Calculated properties

crystal; space group; case; functional; remark; result
iridium silicide IrSi; Pnma; Ar bound to the Si vacancy, Ar with 6 Ir and 2 Si neighbors; RPBE on rescaled r2SCAN geometries; "not checked against measurements; the small cell strains the interstitial, raising its energy"; "binding energy of interstitial Ar to the vacancy (positive if they attract, without zero-point energy) 2.94 eV; binding energy of interstitial Ar to the vacancy (positive if they attract, with zero-point energy from r2SCAN) 2.94 eV"
Ti; P63/mmc; one argon atom captured by a single vacancy, nearest neighbors of Ar: 12 Ti; r2SCAN; not checked against measurements; "binding energy of interstitial Ar to the vacancy (positive if they attract, without zero-point energy) 2.56 eV; binding energy of interstitial Ar to the vacancy (positive if they attract, with zero-point energy) 2.59 eV"